First-principles data

The Mg_{Si}–Mg_{Si} pair in 4H-carborundum (4H polytype, charge 0, spin 2, on the hexagonal site of Si and the quasi-cubic site of Si, about C1 symmetry, nucleus: C with 3 Si at 1.84 to 1.86 Å and 1 Mg at 2.15 Å, 3.47 Å from the atom with the most spin, mean of 3 alike) was studied in DD-PBE0 on HSE06 geometries (remark: a state with opposed spins is lower; the ground state is unsure), where its A_iso(¹³C) equals 8.66 MHz, its dipolar ¹³C hyperfine coupling constant T (A∥ = a_iso + 2T) equals 10.9 MHz and its spin density integrated over the atom's Voronoi cell equals 0.460 electrons. A Nb_{C} center in cubic diamond (carbon) (charge -1, spin 1, about Td symmetry, nucleus: C with 4 C at 1.52 to 1.54 Å, 5.07 Å from the atom with the most spin, mean of 12 alike) was studied in HSE06, where its A_iso(¹³C) equals 1.37 MHz, its dipolar ¹³C hyperfine coupling constant T (A∥ = a_iso + 2T) equals 0.10 MHz and its spin density integrated over the atom's Voronoi cell equals 0.001 electrons. The C_{N}–Mg_{B} pair in cubic BN (boron nitride) in F-43m (charge +1, spin 1/2, about C1 symmetry, nucleus: C with 3 B at 1.52 to 1.61 Å, 1 N at 1.56 Å and 1 Mg at 1.92 Å, part of the defect, 3.23 Å from the atom with the most spin) was studied in DD-PBE0 on HSE06 geometries (remark: probably depends on the cell's size), where its A_iso(¹³C) equals -0.46 MHz, its dipolar ¹³C hyperfine coupling constant T (A∥ = a_iso + 2T) equals 2.55 MHz and its spin density integrated over the atom's Voronoi cell equals 0.018 electrons.